First-principles data

| formula | case | functional | remark | result |
|---|---|---|---|---|
| a-SiO$_2$ (normal density, bond-switching model) | one He atom, in the ring of 8 Si and 8 O forming one cell's limiting constriction, whose centre lies 2.12 Å from the nearest atom of the undistorted network, shortest contact 2.34 Å for He···O | r²SCAN on r²SCAN+rVV10 geometries | the same calculation in r2SCAN+rVV10 missed its lab check on average over such films; the glass is a bond-switching model | barrier to permeation (highest point of the easiest path through the glass, relative to the free gas) 0.25 eV; barrier to diffusion (highest point of the easiest path through the glass, relative to the lowest site) 0.25 eV |
| SiO$_2$ glass with six Si atoms per OH group (represented by Si$_{36}$O$_{75}$H$_6$) | one Ne atom, in the ring of 12 Si and 12 O forming one cell's limiting constriction, whose centre lies 2.45 Å from the nearest atom of the undistorted network, shortest contact 2.58 Å for Ne···O | r²SCAN+rVV10 | not checked against measurements; the glass is a bond-switching model | barrier to permeation (highest point of the easiest path through the glass, relative to the free gas) 0.02 eV; barrier to diffusion (highest point of the easiest path through the glass, relative to the lowest site) 0.17 eV; zero-point correction to the barrier to permeation 0.02 eV |
| organosilicate glass (SiCOH) with two methyl groups to three Si (modelled as Si27C18O45H54) | one Ne atom, at one cell's bottleneck, centred 1.88 Å from the nearest atom of the undisturbed glass, closest contact Ne to H 2.09 Å | PBE0-D3(BJ) on r²SCAN+rVV10 geometries | not checked against measurements; the glass is a bond-switching model | barrier to permeation (highest point of the easiest path through the glass, relative to the free gas) 0.27 eV; barrier to diffusion (highest point of the easiest path through the glass, relative to the lowest site) 0.34 eV |
| a-SiN:H with 20 at.% H (Si$_{44}$N$_{62}$H$_{26}$ model) | one H2 molecule, one cell, at the bottleneck, ring composition Si6N6, d(center–nearest atom, pristine glass) = 1.72 Å, contact d$_{min}$ = 1.76 Å (H···H) | PBE0-D3(BJ) on r²SCAN+rVV10 geometries | not checked against measurements; the glass is a bond-switching model | barrier to permeation (highest point of the easiest path through the glass, relative to the free gas) 1.39 eV; barrier to diffusion (highest point of the easiest path through the glass, relative to the lowest site) 1.49 eV |
| amorphous Si$_{40}$C$_{44}$H$_{60}$ (SiC:H, [H] = 42 at.%) | one H2O molecule, bottleneck of one cell, d(center–nearest atom) = 1.59 Å in the unperturbed host, guest–host d$_{min}$ = 1.77 Å for H···H | rev-vdW-DF2 on r²SCAN+rVV10 geometries | not checked against measurements; the glass is a bond-switching model; what the saddle joins is unconfirmed; the barrier is only a lower bound for its path; a lower path may be missing | barrier to permeation (highest point of the easiest path through the glass, relative to the free gas) 0.50 eV; barrier to diffusion (highest point of the easiest path through the glass, relative to the lowest site) 0.85 eV |
| hydrogenated amorphous SiCN with 21 atomic percent hydrogen (simulated as Si$_{46}$N$_{32}$C$_{26}$H$_{28}$) | one H2 molecule, site: one cell's bottleneck, ring: 11 Si, 5 C, 6 N, center to nearest atom of undisturbed glass: 1.87 Å, shortest contact: H–H 1.88 Å | r²SCAN on r²SCAN+rVV10 geometries | not checked against measurements; the glass is a bond-switching model; for the intact gas, which may also react with the glass | barrier to permeation (highest point of the easiest path through the glass, relative to the free gas) 0.32 eV; barrier to diffusion (highest point of the easiest path through the glass, relative to the lowest site) 0.37 eV |
| a-C:H network whose H atomic fraction is 36% (represented by C$_{96}$H$_{54}$) | one H2 molecule, at the diffusion bottleneck of one model cell, within a ring of 26 carbon atoms, centred 1.43 Å from the nearest atom of the undistorted glass, with a closest contact of 1.68 Å between H and H | rev-vdW-DF2 on r²SCAN+rVV10 geometries | the same calculation in r2SCAN+rVV10 missed its lab check on average over such films; the glass is a bond-switching model | barrier to permeation (highest point of the easiest path through the glass, relative to the free gas) 0.81 eV; barrier to diffusion (highest point of the easiest path through the glass, relative to the lowest site) 0.97 eV |
| amorphous-phase Si$_4$O$_5$N$_2$ | one NO molecule | PBE0-D3(BJ) on r²SCAN+rVV10 geometries | not checked against measurements; a learned potential made the glass; the search can miss sites where the gas takes an electron or reacts | barrier to permeation (highest point of the easiest path through the glass, relative to the free gas, median over 5 cells) 1.47 eV |
| OSG (SiCOH) with one methyl group per three Si atoms (modeled as Si$_{30}$C$_{10}$O$_{55}$H$_{30}$) | one N2 molecule, diffusion bottleneck in a single cell, its center 1.34 Å from the closest atom of the guest-free glass, closest contact d(N–H) = 2.47 Å | r²SCAN+rVV10 | not checked against measurements; the glass is a bond-switching model | barrier to permeation (highest point of the easiest path through the glass, relative to the free gas) 0.50 eV; zero-point correction to the barrier to permeation 0.04 eV |
| hydrogenated amorphous silicon carbonitride (SiCN:H) with 39% H (modelled as Si36N22C28H54) | one NO molecule, at one cell's bottleneck, centred 1.97 Å from the nearest atom of the undisturbed glass, closest contact N to H 2.09 Å | r²SCAN+rVV10 | not checked against measurements; the glass is a bond-switching model; the search can miss sites where the gas takes an electron or reacts | barrier to permeation (highest point of the easiest path through the glass, relative to the free gas) 0.14 eV; barrier to diffusion (highest point of the easiest path through the glass, relative to the lowest site) 0.42 eV; zero-point correction to the barrier to permeation 0.04 eV |
| Si$_{28}$B$_6$P$_4$O$_{75}$ model of BPSG with three B and two P for every 14 Si | one H2O molecule | r²SCAN on r²SCAN+rVV10 geometries | not checked against measurements; the glass is a bond-switching model; in some cells a lower path may be missing | barrier to permeation (highest point of the easiest path through the glass, relative to the free gas, median over 5 cells) 0.20 eV; barrier to diffusion (highest point of the easiest path through the glass, relative to the lowest site, median over 5 cells) 0.84 eV |
| phosphosilicate glass with one P to eight Si (modelled as Si32P4O74) | one He atom, at one cell's bottleneck, in a ring of 9 Si, 1 P and 10 O atoms, centred 2.14 Å from the nearest atom of the undisturbed glass, closest contact He to O 2.33 Å | r²SCAN+rVV10 | not checked against measurements; the glass is a bond-switching model | barrier to permeation (highest point of the easiest path through the glass, relative to the free gas) 0.20 eV; barrier to diffusion (highest point of the easiest path through the glass, relative to the lowest site) 0.24 eV; zero-point correction to the barrier to permeation 0.04 eV |
| amorphous-phase AlN | one Ne atom, at the bottleneck found in one amorphous cell, encircled by 4 Al and 4 N atoms, centered 1.66 Å from the closest unperturbed network atom, Ne and Al making the closest contact at 2.02 Å | PBE0-D3(BJ) on r²SCAN+rVV10 geometries | not checked against measurements; a learned potential made the glass; bonds of the glass change | barrier to permeation (highest point of the easiest path through the glass, relative to the free gas) 4.19 eV; barrier to diffusion (highest point of the easiest path through the glass, relative to the lowest site) 3.47 eV |
| amorphous SiOCN with 11% H (modelled as Si40O40N18C10H14) | one H2O molecule, at one cell's bottleneck, centred 3.09 Å from the nearest atom of the undisturbed glass, closest contact H to O 2.18 Å | rev-vdW-DF2 on r²SCAN+rVV10 geometries | not checked against measurements; the glass is a bond-switching model; for the intact gas, which may also react with the glass; the top is approximate, as no saddle converged | barrier to permeation (highest point of the easiest path through the glass, relative to the free gas) -0.45 eV; barrier to diffusion (highest point of the easiest path through the glass, relative to the lowest site) 0.28 eV |
| amorphous SiBCN with 8% H (modelled as Si28B24N54C8H10) | one triplet O2 molecule, at one cell's bottleneck, in a ring of 2 Si, 5 B, 2 C and 5 N atoms, centred 1.31 Å from the nearest atom of the undisturbed glass, closest contact O to H 1.96 Å | rev-vdW-DF2 on r²SCAN+rVV10 geometries | not checked against measurements; the glass is a bond-switching model; the search can miss sites where the gas takes an electron or reacts; for the intact gas, which may also react with the glass | barrier to permeation (highest point of the easiest path through the glass, relative to the free gas) 1.44 eV; barrier to diffusion (highest point of the easiest path through the glass, relative to the lowest site) 1.78 eV |